DFT results

r2SCAN run on ZrCu2Zn3 (P6/mmm) finished: root-mean-square Fermi velocity = 0.62 ×10⁶ m/s, logarithmic average phonon frequency ω_log = 10 meV, Allen–Dynes root-mean-square phonon frequency ω2 = 13 meV, λ⟨(ħω)²⟩ = 86 meV², λ-weighted median phonon energy = 9.4 meV, highest phonon energy ħω_max = 42 meV
r2SCAN+U run on Zn2MnSbO6 (P1), T = 300 K finished: cubic anharmonicity of the forces at classical thermal amplitudes as a percentage of the harmonic term = 15, percentage of the inverse lifetime of heat-carrying phonons due to four-phonon collisions = 9, tunnelling contribution as a percentage of thermal conductivity = 7
r2SCAN run on SrSnIrO6 (P-31c) finished: root-mean-square displacement of Sr along one axis at 298 K = 0.091 angstrom, root-mean-square displacement of Sn along one axis at 298 K = 0.076 angstrom, root-mean-square displacement of Ir along one axis at 298 K = 0.070 angstrom, root-mean-square displacement of O along one axis at 298 K = 0.094 angstrom
HSE06+SOC run on Ag2MgGeTe4 (I-42m), holes finished: maximum S²σ/τ at 300 K for abs(S) ≥ 100 μV/K = 4.9 ×10¹⁰ W/(m K² s), maximum S²σ/τ at 600 K for abs(S) ≥ 100 μV/K = 18 ×10¹⁰ W/(m K² s)
r2SCAN run on LaAu2(SO4)4 (C2/m), T = 300 K finished: median MFP of heat-carrying phonons = 18 nm, median group velocity vg of the heat carriers = 2.1 km s⁻¹, median τ of heat-carrying phonons = 8.3 ps
r2SCAN+rVV10 and r2SCAN run on CAs2O5 (P1) (remark: signs depend on the cell's orientation) finished: piezoelectric constant e11 = -0.63 C m⁻², piezoelectric constant e12 = -0.14 C m⁻², piezoelectric constant e13 = -0.34 C m⁻², piezoelectric constant e14 = 0.04 C m⁻², piezoelectric constant e15 = -0.17 C m⁻², piezoelectric constant e16 = 0.02 C m⁻²
r2SCAN run on Gd3WO6Cl3 (P6_3/m), T = 300 K finished: phonon thermal conductivity along the a axis = 1.5 W m⁻¹ K⁻¹, b-direction phonon thermal conductivity kph = 1.5 W m⁻¹ K⁻¹, κL,c = 3.4 W m⁻¹ K⁻¹
r2SCAN+rVV10 run on SrCa2Te3 (Immm) finished: highest phonon frequency ω_max = 212 cm⁻¹, maximum longitudinal phonon frequency at the Gamma point = 212 cm⁻¹, mean vibrational frequency = 116 cm⁻¹, TD derived from the average phonon frequency = 222 K, maximum phonon gap = 0 cm⁻¹, vibrational zero-point energy = 21.5 meV/atom
r2SCAN run on hexagonal InGaO3 (P6_3/mmc), T = 600 K finished: median MFP of heat-carrying phonons = 41 nm, median group velocity vg of the heat carriers = 3.4 km s⁻¹, median τ of heat-carrying phonons = 10 ps
r2SCAN run on AgScHfS4 (Imma) (remark: without LO-TO splitting) finished: maximum zone-center phonon frequency (no LO-TO splitting) = 367 cm⁻¹
r2SCAN+U run on β-BiFeO3 (Pnma) (remark: has imaginary modes) finished: wavenumber of the most imaginary phonon mode = -40 cm⁻¹, highest phonon frequency ω_max = 616 cm⁻¹
r2SCAN run on Nd2AlO3N (I4mm) finished: specific heat cv at 298 K = 0.358 J g⁻¹ K⁻¹